Calculated properties

Q: What does r2SCAN+rVV10 give for Ba3TaS5 (space group P63/mcm)?
A: The formation energy is -1.90 eV atom⁻¹.

Task: estimate the DFT-PBE result for LaCoBN (space group P4/nmm).
Answer: formation energy -0.92 eV atom⁻¹

Task: estimate the DFT-r2SCAN result for rhombohedral BeB2O4 (space group R-3).
Answer: formation energy -2.71 eV atom⁻¹

Q: What does DFT-r2SCAN give for orthorhombic MgLi2S2 (space group Pna21)?
A: The formation energy is -1.47 eV atom⁻¹.

Q: What does r2SCAN+rVV10 give for orthorhombic palladium(II) chloride (space group Immm)?
A: The formation energy is -0.67 eV atom⁻¹.
As measured, PdCl2 (phase not stated) has a formation enthalpy of -45.4 kcal/mol (298 K).

Q: What does DFT-r2SCAN give for tetragonal Ti2ThN4 (space group I-42d)?
A: The formation energy is -1.64 eV atom⁻¹.

Task: estimate the r2SCAN+U result for rhombohedral sodium niobate (space group R3c).
Answer: formation energy -2.83 eV atom⁻¹
In experiments on NaNbO3 (Pbcm), the formation enthalpy is -1315.9 kJ/mol, or -2.7277 eV/atom (298 K).

Q: What does DFT-r2SCAN give for rhombohedral Ti8C5 (space group R-3m)?
A: The formation energy is -0.85 eV atom⁻¹.

Task: estimate the DFT-r2SCAN result for TaW2GeC (space group Cmcm).
Answer: formation energy -0.04 eV atom⁻¹

Task: estimate the r2SCAN+U result for orthorhombic FeNiSiO4 (space group Imma).
Answer: formation energy -2.11 eV atom⁻¹

Task: estimate the DFT-r2SCAN result for triclinic CrFeCu2S4 (space group P1).
Answer: formation energy -0.62 eV atom⁻¹

Q: What does DFT-r2SCAN give for orthorhombic MnRb2Te2 (space group Ibam)?
A: The formation energy is -1.10 eV atom⁻¹.

Q: What does DFT-HSE06 give for NaTl2AlF6 (space group Fm-3m)?
A: The formation energy is -2.84 eV atom⁻¹.

Q: What does r2SCAN+rVV10 give for triclinic La2O3HF (space group P1)?
A: The formation energy is -3.38 eV atom⁻¹.

Q: What does DFT-r2SCAN give for tetragonal Au6BaAs2 (space group P4/mmm)?
A: The formation energy is -0.31 eV atom⁻¹.

Task: estimate the DFT-r2SCAN result for cubic Co8AgS8 (space group Fm-3m).
Answer: formation energy -0.36 eV atom⁻¹

Q: What does DFT-r2SCAN give for orthorhombic CdCsAsS3 (space group Ama2)?
A: The formation energy is -0.78 eV atom⁻¹.

Task: estimate the r2SCAN+U result for monoclinic TaNiO4 (space group P2/c).
Answer: formation energy -2.20 eV atom⁻¹

Q: What does DFT-r2SCAN give for orthorhombic Pb2Lu (space group Immm)?
A: The formation energy is -0.21 eV atom⁻¹.

Q: What does DFT-PBE give for monoclinic Ta7Ti2O9 (space group C2/m)?
A: The formation energy is -2.11 eV atom⁻¹.

Task: estimate the DFT-PBE result for LaNiBe3 (space group I4mm).
Answer: formation energy 0.00 eV atom⁻¹

Q: What does r2SCAN+U+rVV10 give for Ni4CrCl10 (space group Pnnm)?
A: The formation energy is -1.04 eV atom⁻¹.

Task: estimate the DFT-HSE06 result for Cs2AgCl4 (space group Cmmm).
Answer: formation energy -1.41 eV atom⁻¹

Task: estimate the DFT-r2SCAN result for IrVO4 (space group Pc).
Answer: formation energy -1.79 eV atom⁻¹

Task: estimate the DFT-r2SCAN result for Mg2BeTeO6 (space group Pnma).
Answer: formation energy -2.30 eV atom⁻¹

Q: What does r2SCAN+U give for orthorhombic Co2Cs3O5 (space group P212121)?
A: The formation energy is -1.33 eV atom⁻¹.

Q: What does DFT-HSE06 give for trigonal AlYTeO6 (space group P312)?
A: The formation energy is -2.45 eV atom⁻¹.

Task: estimate the DFT-PBE result for NaGeSbO5 (space group C2/c).
Answer: formation energy -1.60 eV atom⁻¹

Q: What does DFT-r2SCAN give for rhombohedral WIn6O12 (space group R-3)?
A: The formation energy is -1.94 eV atom⁻¹.

Q: What does DFT-r2SCAN give for LaGd3Mg2Ni3 (space group Amm2)?
A: The formation energy is -0.23 eV atom⁻¹.

Task: estimate the DFT-PBE result for tusionite (MnSnB2O6).
Answer: formation energy -1.97 eV atom⁻¹

Q: What does DFT-r2SCAN give for rhombohedral MnNiSe2 (space group R3m)?
A: The formation energy is -0.52 eV atom⁻¹.